Computed values

According to r2SCAN meta-GGA, a Zn atom (bonded to 4 O; 3.22 Å from the defect) at interstitial H (charge +1; as a hydroxyl; nearest metals Zn at 2.4 Å, Zn at 2.5 Å, Zn at 2.6 Å, Ga at 2.9 Å and Zn at 3.2 Å) in a-In–Ga–Zn–O with cation ratio In:Ga:Zn = 2:1:3 (remark: such values missed their lab check; a learned potential made the glass; includes a lasting rearrangement of the glass) has a C_Q (e²qQ/h) of ⁶⁷Zn of 19.4 MHz and an EFG tensor asymmetry of 0.61. At the HSE06 on r²SCAN geometries level, a Zn atom (bonded to 5 O at 1.90 to 2.23 Å) in a-In–Ga–Zn–O with cation ratio In:Ga:Zn = 2:1:2 (defect-free, quenched sample 6) (remark: such values missed their lab check; a learned potential made the glass) shows a C_Q (e²qQ/h) of ⁶⁷Zn of 26.2 MHz. At the LAK on r²SCAN geometries level, a Zn atom (neighbours O at 1.93, 2.00 and 2.01 Å; H at 1.59 Å; nearest metal Zn at 2.74 Å; 1.59 Å from the defect) at an O vacancy holding one H (charge -1; as H on metal; the missing O was bonded to 1 Ga and 3 Zn; nearest metals Ga at 1.7 Å, Zn at 1.9 Å, Zn at 2.1 Å, Zn at 2.3 Å and Ga at 3.5 Å) in a-Ga-Zn-O (cation ratio Ga:Zn = 1:2) (remark: such values missed their lab check; a learned potential made the glass; metals trap two of the electrons, and in HSE06 such forms are almost never as stable as charge +1) shows a C_Q (e²qQ/h) of ⁶⁷Zn of -12.0 MHz and an EFG tensor asymmetry of 0.43. At the HSE06 on r²SCAN geometries level, a Zn atom (bonded to 4 O; 3.69 Å from the defect) at an O vacancy holding two H (charge 0; as two H on metals; the missing O was bonded to 2 Ga and 1 Zn; nearest metals Ga at 1.8 Å, Zn at 2.0 Å, Ga at 2.8 Å, Zn at 3.2 Å and Zn at 3.3 Å) in a-Ga-Zn-O (cation ratio Ga:Zn = 1:5) (remark: such values missed their lab check; a learned potential made the glass; includes a lasting rearrangement of the glass) shows a C_Q (e²qQ/h) of ⁶⁷Zn of 26.3 MHz. According to LAK on r²SCAN geometries, a Zn atom (bonded to 5 O; to 4 O without the defect; 2.69 Å from the defect) at an O vacancy with one H 2.8 Å away (charge -1; as H on metal; the missing O was bonded to 2 In and 1 Zn; the metals nearest to the vacant site are In at 1.8 Å, Zn at 1.9 Å, In at 2.5 Å, Zn at 2.7 Å and In at 3.6 Å) in a-In-Zn-O (cation ratio In:Zn = 5:1) (remark: such values missed their lab check; a learned potential made the glass; it may ionize in a larger cell; metals trap two of the electrons, and in HSE06 such forms are almost never as stable as charge +1) has a C_Q (e²qQ/h) of ⁶⁷Zn of -15.3 MHz. According to LAK on r²SCAN geometries, a Zn atom (bonded to 4 O; 3.77 Å from the defect) at an O vacancy (charge +2; the missing O was bonded to 3 In; nearest metals In at 2.1 Å, In at 2.2 Å, In at 2.4 Å, Ga at 3.2 Å and In at 3.3 Å) in non-crystalline InGaZnO₄ (remark: such values missed their lab check; a learned potential made the glass) has a C_Q (e²qQ/h) of ⁶⁷Zn of -26.7 MHz. According to HSE06 on r²SCAN geometries, a Zn atom (bonded to 5 O; to 4 O without the defect; 2.77 Å from the defect) at interstitial H (charge -1; as a hydroxyl; nearest metals Ga at 2.3 Å, Zn at 2.4 Å, In at 2.7 Å, Zn at 2.8 Å and In at 2.9 Å) in amorphous In-Ga-Zn oxide (In:Ga:Zn = 5:1:3) (remark: such values missed their lab check; a learned potential made the glass; it may ionize in a larger cell; metals trap two of the electrons, and in HSE06 such forms are almost never as stable as charge +1; includes a lasting rearrangement of the glass) has a C_Q (e²qQ/h) of ⁶⁷Zn of 27.9 MHz. According to HSE06 on r²SCAN geometries, a Zn atom (bonded to 4 O; 3.57 Å from the defect) at an O vacancy holding one H (charge +1; as H on metal; the missing O was bonded to 1 In and 2 Zn; nearest metals Zn at 1.7 Å, Zn at 1.7 Å, Zn at 2.8 Å, In at 3.0 Å and In at 3.3 Å) in a-In–Ga–Zn–O with cation ratio In:Ga:Zn = 1:1:4 (remark: such values missed their lab check; a learned potential made the glass; includes a lasting rearrangement of the glass) has a C_Q (e²qQ/h) of ⁶⁷Zn of 26.4 MHz. At the r2SCAN meta-GGA level, a Zn atom (neighbours O at 1.87, 1.98, 2.00 and 2.47 Å; nearest metal Zn at 2.87 Å; 3.32 Å from the defect) at an O vacancy (charge +2; the missing O was bonded to 3 Ga; nearest metals Ga at 2.3 Å, Ga at 2.3 Å, Ga at 2.9 Å, Ga at 3.0 Å and Zn at 3.3 Å) in a-Ga-Zn-O (cation ratio Ga:Zn = 5:1) (remark: such values missed their lab check; a learned potential made the glass; includes a lasting rearrangement of the glass) shows a C_Q (e²qQ/h) of ⁶⁷Zn of 41.9 MHz and an EFG tensor asymmetry of 0.63. At the r2SCAN meta-GGA level, a Zn atom (bonded to 4 O; to 5 O without the defect; 3.73 Å from the defect) at interstitial H (charge -1; as H on metal; nearest metals Zn at 1.6 Å, Zn at 1.6 Å, Zn at 2.6 Å, Zn at 2.7 Å and Zn at 2.9 Å) in a-In-Zn-O (cation ratio In:Zn = 1:5) (remark: such values missed their lab check; a learned potential made the glass; the structure isn't a minimum in HSE06; usually not the lowest form at this charge; includes a lasting rearrangement of the glass) shows a C_Q (e²qQ/h) of ⁶⁷Zn of -20.1 MHz and an EFG tensor asymmetry of 0.79. According to LAK on r²SCAN geometries, a Zn atom (bonded to 4 O; 3.62 Å from the defect) at an O vacancy (charge 0; the missing O was bonded to 2 Ga and 2 Zn; nearest metals Ga at 1.2 Å, Ga at 1.6 Å, Zn at 2.4 Å, Zn at 2.4 Å and Zn at 3.4 Å) in a-Ga-Zn-O (cation ratio Ga:Zn = 1:1) (remark: such values missed their lab check; a learned potential made the glass; the sign means little, as η is near 1) has a C_Q (e²qQ/h) of ⁶⁷Zn of 12.5 MHz. According to HSE06 on r²SCAN geometries, a Zn atom (bonded to 4 O; 3.71 Å from the defect) at an O vacancy holding two H (charge +2; as one H on metal and a hydroxyl; the missing O was bonded to 3 In; nearest metals In at 1.9 Å, In at 2.3 Å, In at 2.7 Å, Zn at 3.3 Å and Zn at 3.4 Å) in a-In-Zn-O (cation ratio In:Zn = 1:1) (remark: such values missed their lab check; a learned potential made the glass; includes a lasting rearrangement of the glass) has a C_Q (e²qQ/h) of ⁶⁷Zn of 40.7 MHz. At the r2SCAN meta-GGA level, a Zn atom (neighbours O at 1.92, 1.93, 1.93 and 2.25 Å; nearest metal In at 3.23 Å; 2.86 Å from the defect) at interstitial H (charge +1; as a hydroxyl; nearest metals In at 2.5 Å, In at 2.6 Å, Zn at 2.7 Å, In at 2.8 Å and Zn at 2.9 Å) in a-In-Zn-O (cation ratio In:Zn = 2:1) (remark: such values missed their lab check; a learned potential made the glass) shows a C_Q (e²qQ/h) of ⁶⁷Zn of 35.7 MHz and an EFG tensor asymmetry of 0.32. According to r2SCAN meta-GGA, a Zn atom (bonded to 4 O; 3.28 Å from the defect) at interstitial H (charge -1; as H on metal; nearest metals Ga at 1.6 Å, Ga at 2.7 Å, Zn at 2.7 Å, Zn at 3.0 Å and Zn at 3.3 Å) in a-In–Ga–Zn–O with cation ratio In:Ga:Zn = 1:2:1 (remark: such values missed their lab check; a learned potential made the glass; usually not the lowest form at this charge) has a C_Q (e²qQ/h) of ⁶⁷Zn of 41.1 MHz and an EFG tensor asymmetry of 0.25. At the HSE06 on r²SCAN geometries level, a Zn atom (bonded to 4 O; 3.00 Å from the defect) at an O vacancy holding one H (charge +1; as H on metal; the missing O was bonded to 2 Ga and 1 Zn; nearest metals Ga at 1.7 Å, Zn at 3.0 Å, Ga at 3.0 Å, Ga at 3.2 Å and Ga at 3.5 Å) in amorphous Ga-Zn oxide (Ga:Zn = 2:1) (remark: such values missed their lab check; a learned potential made the glass; includes a lasting rearrangement of the glass) shows a C_Q (e²qQ/h) of ⁶⁷Zn of 32.4 MHz. At the HSE06 on r²SCAN geometries level, a Zn atom (bonded to 4 O; 3.69 Å from the defect) at an O vacancy holding one H (charge -1; as H on metal; the missing O was bonded to 2 In and 2 Zn; nearest metals Zn at 1.8 Å, Zn at 1.9 Å, In at 2.1 Å, In at 2.6 Å and Zn at 3.7 Å) in a-In–Ga–Zn–O with cation ratio In:Ga:Zn = 3:1:1 (remark: such values missed their lab check; a learned potential made the glass; it may ionize in a larger cell; metals trap two of the electrons, and in HSE06 such forms are almost never as stable as charge +1) shows a C_Q (e²qQ/h) of ⁶⁷Zn of -29.5 MHz. According to r2SCAN meta-GGA, a Zn atom (bonded to 4 O; 3.97 Å from the defect) at an O vacancy (charge 0; the missing O was bonded to 2 In and 2 Zn; nearest metals Zn at 1.5 Å, Zn at 1.6 Å, In at 2.3 Å, In at 2.6 Å and Zn at 2.9 Å) in a-In-Zn-O (cation ratio In:Zn = 1:2) (remark: such values missed their lab check; a learned potential made the glass) has a C_Q (e²qQ/h) of ⁶⁷Zn of 23.3 MHz and an EFG tensor asymmetry of 0.35. At the HSE06 on r²SCAN geometries level, a Zn atom (bonded to 5 O; to 6 O without the defect; 3.46 Å from the defect) at an O vacancy with one H 2.4 Å away (charge -1; as H on metal; the missing O was bonded to 2 In, 1 Ga and 1 Zn; the metals nearest to the vacant site are In at 1.7 Å, Ga at 1.9 Å, Zn at 2.3 Å, In at 2.6 Å and Zn at 3.4 Å) in a-In–Ga–Zn–O with cation ratio In:Ga:Zn = 1:3:6 (remark: such values missed their lab check; a learned potential made the glass; it may ionize in a larger cell; metals trap two of the electrons, and in HSE06 such forms are almost never as stable as charge +1) shows a C_Q (e²qQ/h) of ⁶⁷Zn of -18.8 MHz. According to r2SCAN meta-GGA, a Zn atom (bonded to 4 O at 1.92 to 2.04 Å) in a-In–Ga–Zn–O with cation ratio In:Ga:Zn = 3:2:1 (defect-free, quenched sample 7) (remark: such values missed their lab check; a learned potential made the glass) has a C_Q (e²qQ/h) of ⁶⁷Zn of 24.8 MHz and an EFG tensor asymmetry of 0.85. According to HSE06 on r²SCAN geometries, a Zn atom (bonded to 3 O; to 4 O without the defect; 2.27 Å from the defect) at an O vacancy (charge +2; the missing O was bonded to 1 Ga and 3 Zn; nearest metals Zn at 2.2 Å, Zn at 2.3 Å, Zn at 2.3 Å, Ga at 2.7 Å and Zn at 3.2 Å) in a-In–Ga–Zn–O with cation ratio In:Ga:Zn = 1:1:2 (remark: such values missed their lab check; a learned potential made the glass) has a C_Q (e²qQ/h) of ⁶⁷Zn of 50.3 MHz. According to r2SCAN meta-GGA, a Zn atom (bonded to 4 O; to 5 O without the defect; 2.01 Å from the defect) at an O vacancy with one H 2.4 Å away (charge -1; as H on metal; the missing O was bonded to 1 In and 3 Zn; the metals nearest to the vacant site are In at 1.7 Å, Zn at 1.8 Å, Zn at 2.0 Å, Zn at 2.3 Å and In at 3.3 Å) in a-In-Zn-O (cation ratio In:Zn = 1:3) (remark: such values missed their lab check; a learned potential made the glass; it may ionize in a larger cell; metals trap two of the electrons, and in HSE06 such forms are almost never as stable as charge +1) has a C_Q (e²qQ/h) of ⁶⁷Zn of -18.1 MHz and an EFG tensor asymmetry of 0.69. According to r2SCAN meta-GGA, a Zn atom (bonded to 4 O; to 5 O without the defect; 2.91 Å from the defect) at interstitial H (charge -1; as H on metal; nearest metals In at 1.9 Å, In at 2.2 Å, Ga at 2.9 Å, Zn at 2.9 Å and In at 3.1 Å) in a-In–Ga–Zn–O with cation ratio In:Ga:Zn = 10:1:1 (remark: such values missed their lab check; a learned potential made the glass; usually not the lowest form at this charge) has a C_Q (e²qQ/h) of ⁶⁷Zn of 34.3 MHz and an EFG tensor asymmetry of 0.37. At the r2SCAN meta-GGA level, a Zn atom (bonded to 4 O at 1.90 to 1.99 Å) in a-In–Ga–Zn–O with cation ratio In:Ga:Zn = 5:1:6 (defect-free, quenched sample 6) (remark: such values missed their lab check; a learned potential made the glass) shows a C_Q (e²qQ/h) of ⁶⁷Zn of 22.0 MHz and an EFG tensor asymmetry of 0.26.